DFT results

Formula	Symmetry	System	Functional	Remark	Isotropic ¹⁷O HFCC [MHz]	A_dip(¹⁷O) (A∥ = A_iso + 2A_dip) [MHz]
monoclinic HfO2	P21/c	F on O's site next to La on Hf's site, charge +1, spin 1/2, on the O site with 3 Hf at a mean 2.08 Å, about C1 symmetry, nucleus: O with 1 O at 2.09 Å and 4 Hf at 2.21 to 2.46 Å, 2.09 Å from the atom with the most spin	r2SCAN on HSE06 geometries	in a test radical the isotropic part was over 25% off the all-electron value	-91.8	-69.2